- the reaction RuCp(CO)2* → RuCp(CO)* + CO* on Ru(0001): rev-vdW-DF2 d(Ru–C) at the transition state for the bond being cleaved 2.57 angstrom, rigid-slab imaginary frequency at the first-order saddle point, given as a positive number 140 cm⁻¹, net QTAIM charge on the adsorbate in the transition state -0.50 e, zero-point vibrational energy correction to the forward reaction barrier 0.00 eV
- the reaction Ru(CH3CH(CH2)CH3)Cl3* → RuCl3* + CH3CH(CH2)CH3* on Al-terminated RuAl(100): rev-vdW-DF2 d(Ru–C) at the transition state for the bond being cleaved 2.84 angstrom, rigid-slab imaginary frequency at the first-order saddle point, given as a positive number 38 cm⁻¹, net QTAIM charge on the adsorbate in the transition state -2.95 e, zero-point vibrational energy correction to the forward reaction barrier -0.06 eV
- reaction Ru(tmm)(CO)2* → Ru(tmm)(CO)* + CO* on Ru/Si-terminated CsCl-type RuSi(110), tmm: trimethylenemethane: rev-vdW-DF2 d(Ru–C) at the transition state for the bond being cleaved 2.46 angstrom, rigid-slab imaginary frequency at the first-order saddle point, given as a positive number 121 cm⁻¹, net QTAIM charge on the adsorbate in the transition state -0.82 e, zero-point vibrational energy correction to the forward reaction barrier -0.01 eV